Simulation summary

* Sc3As2S (#71), (010) surface, 10.7 Å film: DFT-HSE06 calculated bandgap 0.00 eV
* HfRhSi (Pnma), (100) surface, 12.9 Å film: DFT-r2SCAN near-Fermi-level density of states (DOS, window half-width ≈ 0.2 eV) 0.525 states/eV per atom
* LiCu2SbSe4 (I-42m), Mg substituting for Sb, 1 in 4: AM05 (remark: doubtful: it includes the strain energy of another functional's geometry) substitution energy E_sub -0.72 eV
* In3AuLa (#42): DFT-PBEsol K0 74 GPa
* Ag3CuSr4Ba4Sb4 (#215): DFT-HSE06 calculated bandgap 0.44 eV
* RhCaF6 (#148), La(Ca), 1 in 4: M08-HX (remark: doubtful) calculated maximum bandgap in the neighbourhood of the Fermi energy 3.186 eV
* AlCuI4 (#82), In(Al), 1 in 5: DFT-HSE06 substitution energy E_sub 0.71 eV
* WZnAl2 (I-4m2), (100) surface, 5.5 Å film: DFT-r2SCAN E_surf 2.43 J/m^2
* ZnCdSe2 (Pmn21): B1WC onset energy of strong light absorption (abs. coeff. 10/μm) 3.177 eV, real part of the complex refractive index at 193 nm 2.268, absorption index k at 193 nm 1.608
* ZnAg2Pd2 (#139): PET-OMAD-S (machine-learned potential) K0 141 GPa
* MnScF5 (#15), Cu(i)^×, 28-atom cell, from the pure elements: r²SCAN+rVV10 defect formation enthalpy ΔHf 2.82 eV
* ordered MgSiP1.5As0.5 (#5): DFT-PBEsol G_VRH 30.46 GPa, Young's modulus E in the Hill approximation 80.05 GPa, Poisson's ratio (Hill) 0.314